Computed values

## RbCdIrI2Br2Cl2 (space group P1)
r2SCAN+D3(BJ)-ATM+SOC results
alloy formation enthalpy from the C2 parent compounds RbCdIrBr4Cl2 and RbCdIrI4Cl2: -6.742 meV atom⁻¹